Calculated properties

| compound | functional | junction shift due to drive-in [nm] | sheet resistivity [Ω/sq] | dopant profile abruptness at the junction [nm/decade] | electrically active surface concentration [10¹⁹ cm⁻³] |
|---|---|---|---|---|---|
| 29-nm-thick silicon film containing 5×10²⁰ phosphorus atoms/cm³ on a wafer with 3×10¹⁷ gallium atoms/cm³ after heat treatment at 1250 °C for 0.0033 seconds | VASP (r2SCAN) with the Fermi model | 14.8 | 147 | 1.22 | 32.3 |
| layer of silicon 20 nm thick, doped with 6×10²⁰ cm⁻³ phosphorus on a substrate with 1×10¹⁸ cm⁻³ indium and annealed at 1250 °C for 0.0035 s | Our DFT code (PBEsol) | 8.37 | 210 | 0.967 | 40.5 |
| junction formed from 20 nm of Si containing 7.5×10²⁰ P atoms/cm³ over 1×10¹⁸ B atoms/cm³ by a drive-in of 0.0054 s at 1250 °C with the interstitial density multiplied by 0.5 | VASP (r2SCAN) with the Fermi model | 13.3 | 195 | 1.18 | 31.6 |
| As-doped Si (20 nm, 1×10²¹ cm⁻³) on Ga-doped Si (1×10¹⁷ cm⁻³) annealed for 0.006 s at 1250 °C | Our DFT code (PBEsol) | 3.11 | 283 | 0.307 | 22.7 |